Computed values

Task: estimate the LDA on r²SCAN+rVV10 geometries result for a polar Pca2_1 HfO2(111) slab between the (0001) faces of two ruthenium electrodes shorted together (6 cation planes thick, hcp Ru strained to fit the film, abrupt single-domain model, polarization counted from cubic fluorite, with 1/2 H added for each outermost cation at its top interface, polarized toward the top interface) (remark: not checked against measurements; includes any change in the interface's reconstruction).
Answer: energy change from the stoichiometric interface (relative to H2 at 0 K, uncorrected) -0.73 eV per H added